r2SCAN gives tetragonal CrB (remark: the magnetic order is undecided) a largest atomic magnetic moment of 0.45 μ_B, a Js of 0.00 T, a magnitude of the spin polarization at the Fermi level of 0.00 % and a magnetic energy difference ΔE = E_other − EFM (lowest-energy other order) of -2 meV per magnetic atom.
r2SCAN+U predicts that TiW18O38 (No. 12) has a largest atomic magnetic moment of 1.02 μ_B, a Js of 0.00 T and a magnitude of the spin polarization at the Fermi level of 0.00 %.
r2SCAN+rVV10 gives CrSiS3 (No. 148) a largest atomic magnetic moment of 2.75 μ_B, a Js of 0.00 T and a magnetic energy difference ΔE = E_other − EFM (lowest-energy other order) of -34 meV per magnetic atom.
r2SCAN+U gives Zr2TiO3 (No. 189) a largest atomic magnetic moment of 0.81 μ_B, a Js of 0.00 T and a magnetic energy difference ΔE = E_other − EFM (lowest-energy other order) of -85.8 meV per magnetic atom.
r2SCAN+U predicts that CuGeO3 (R-3) has a largest atomic magnetic moment of 0.70 μ_B, a Js of 0.00 T and a magnetic energy difference ΔE = E_other − EFM (lowest-energy other order) of -32 meV per magnetic atom.
PBEsol predicts that TiMnCo4Zn2 (No. 123) has a largest atomic magnetic moment of 2.39 μ_B, a Js of 0.42 T, a magnitude of the spin polarization at the Fermi level of 75 % and a magnetic energy difference ΔE = E_other − EFM (lowest-energy other order) of 15 meV per magnetic atom.
r2SCAN+U predicts that Ca2CrNbO6 (No. 14) has a largest atomic magnetic moment of 2.39 μ_B, a Js of 0.00 T and a magnetic energy difference ΔE = E_other − EFM (lowest-energy other order) of -13 meV per magnetic atom.
r2SCAN gives Y2Rh (No. 139) (remark: the magnetic order is undecided) a largest atomic magnetic moment of 0.09 μ_B, a Js of 0.03 T, a magnitude of the spin polarization at the Fermi level of 6 % and a magnetic energy difference ΔE = E_other − EFM (lowest-energy other order) of 2 meV per magnetic atom.
HSEsol predicts that CaMgMn2O4 (Pmn21) has a largest atomic magnetic moment of 3.96 μ_B, a Js of 0.00 T and a magnetic energy difference ΔE = E_other − EFM (lowest-energy other order) of -96 meV per magnetic atom.
r2SCAN gives LiMgMn2GeAs (No. 51) a largest atomic magnetic moment of 3.68 μ_B, a Js of 0.00 T, a magnitude of the spin polarization at the Fermi level of 0.00 % and a magnetic energy difference ΔE = E_other − EFM (lowest-energy other order) of -272.2 meV per magnetic atom.
r2SCAN gives Hf5N4 (No. 87) (remark: the magnetic order is undecided) a largest atomic magnetic moment of 0.04 μ_B, a Js of 0.03 T and a magnitude of the spin polarization at the Fermi level of 10 %.
r2SCAN gives Ti2TaGaH (No. 123) (remark: the magnetic order is undecided) a largest atomic magnetic moment of 0.15 μ_B, a Js of 0.11 T, a magnitude of the spin polarization at the Fermi level of 23 % and a magnetic energy difference ΔE = E_other − EFM (lowest-energy other order) of 4 meV per magnetic atom.
r2SCAN predicts that Mn2GeAs3 (No. 44) has a largest atomic magnetic moment of 3.98 μ_B, a Js of 0.00 T, a magnitude of the spin polarization at the Fermi level of 0.00 % and a magnetic energy difference ΔE = E_other − EFM (lowest-energy other order) of -16 meV per magnetic atom.
r2SCAN gives La3Al4O7 (No. 12) a largest atomic magnetic moment of 0.08 μ_B, a Js of 0.06 T and a magnitude of the spin polarization at the Fermi level of 1 %.
r2SCAN+U gives Ba6Ni5O15 (No. 155) (remark: the magnetic order is undecided) a largest atomic magnetic moment of 1.69 μ_B, a Js of 0.06 T and a magnetic energy difference ΔE = E_other − EFM (lowest-energy other order) of 0.0 meV per magnetic atom.
r2SCAN predicts that FeGa2N3 (No. 36) has a largest atomic magnetic moment of 3.41 μ_B, a Js of 0.00 T and a magnetic energy difference ΔE = E_other − EFM (lowest-energy other order) of -521 meV per magnetic atom.
r2SCAN predicts that LiNi6O7 (R-3) has a largest atomic magnetic moment of 1.51 μ_B, a Js of 0.00 T, a magnitude of the spin polarization at the Fermi level of 0.00 % and a magnetic energy difference ΔE = E_other − EFM (lowest-energy other order) of -68 meV per magnetic atom.
r2SCAN predicts that CoTi3I2 (No. 186) has a largest atomic magnetic moment of 1.14 μ_B, a Js of 0.08 T, a magnitude of the spin polarization at the Fermi level of 34 % and a magnetic energy difference ΔE = E_other − EFM (lowest-energy other order) of -113 meV per magnetic atom.
r2SCAN predicts that BaEuF4 (No. 166) (remark: the magnetic order is undecided) has a largest atomic magnetic moment of 6.78 μ_B, a Js of 0.75 T and a magnetic energy difference ΔE = E_other − EFM (lowest-energy other order) of 0.0 meV per magnetic atom.
r2SCAN gives Mn2Co4InSn (R-3m) a largest atomic magnetic moment of 3.39 μ_B, a Js of 1.18 T, a magnitude of the spin polarization at the Fermi level of 34 % and a magnetic energy difference ΔE = E_other − EFM (lowest-energy other order) of 6 meV per magnetic atom.
HSE06+D3 predicts that WCl3 (No. 189) has a largest atomic magnetic moment of 1.41 μ_B, a Js of 0.00 T and a magnetic energy difference ΔE = E_other − EFM (lowest-energy other order) of -87 meV per magnetic atom.
r2SCAN predicts that Co3TiO8 (No. 14) (remark: the magnetic order is undecided) has a largest atomic magnetic moment of 0.59 μ_B, a Js of 0.32 T, a magnitude of the spin polarization at the Fermi level of 100 % and a magnetic energy difference ΔE = E_other − EFM (lowest-energy other order) of 2 meV per magnetic atom.
r2SCAN+U gives Cs3MnO4 (No. 62) (remark: the magnetic order is undecided) a largest atomic magnetic moment of 1.56 μ_B, a Js of 0.00 T and a magnetic energy difference ΔE = E_other − EFM (lowest-energy other order) of 0.0 meV per magnetic atom.
r2SCAN predicts that B2 ZrCo has a largest atomic magnetic moment of 1.50 μ_B, a Js of 0.35 T, a magnitude of the spin polarization at the Fermi level of 56 % and a magnetic energy difference ΔE = E_other − EFM (lowest-energy other order) of 17 meV per magnetic atom.
r2SCAN+rVV10 predicts that Rb4Mn3ZrO2F10 (No. 123) has a largest atomic magnetic moment of 4.19 μ_B, a Js of 0.00 T and a magnetic energy difference ΔE = E_other − EFM (lowest-energy other order) of -46 meV per magnetic atom.
r2SCAN predicts that Fe2Zn (Immm) has a largest atomic magnetic moment of 2.75 μ_B, a Js of 1.62 T, a magnitude of the spin polarization at the Fermi level of 55 % and a magnetic energy difference ΔE = E_other − EFM (lowest-energy other order) of 60 meV per magnetic atom.
r2SCAN gives CaNiC (P42/mmc) a largest atomic magnetic moment of 0.46 μ_B, a Js of 0.00 T and a magnetic energy difference ΔE = E_other − EFM (lowest-energy other order) of -13 meV per magnetic atom.
r2SCAN+U predicts that MnPt3O4 (No. 223) has a largest atomic magnetic moment of 4.52 μ_B, a Js of 0.00 T, a magnitude of the spin polarization at the Fermi level of 0.00 % and a magnetic energy difference ΔE = E_other − EFM (lowest-energy other order) of -12 meV per magnetic atom.
r2SCAN+U gives CaNi2O4 (No. 62) a largest atomic magnetic moment of 1.27 μ_B, a Js of 0.34 T, a magnitude of the spin polarization at the Fermi level of 100 % and a magnetic energy difference ΔE = E_other − EFM (lowest-energy other order) of 21 meV per magnetic atom.
r2SCAN gives RuVO4 (No. 4) a largest atomic magnetic moment of 0.51 μ_B, a Js of 0.00 T, a magnitude of the spin polarization at the Fermi level of 0.00 % and a magnetic energy difference ΔE = E_other − EFM (lowest-energy other order) of -7 meV per magnetic atom.
r2SCAN predicts that CmMnCo2Sn2 (P-3m1) has a largest atomic magnetic moment of 7.01 μ_B, a Js of 0.13 T, a magnitude of the spin polarization at the Fermi level of 8 % and a magnetic energy difference ΔE = E_other − EFM (lowest-energy other order) of -34 meV per magnetic atom.
r2SCAN predicts that MnNi2Al3 (No. 164) has a largest atomic magnetic moment of 3.36 μ_B, a Js of 0.00 T, a magnitude of the spin polarization at the Fermi level of 0.00 % and a magnetic energy difference ΔE = E_other − EFM (lowest-energy other order) of -29 meV per magnetic atom.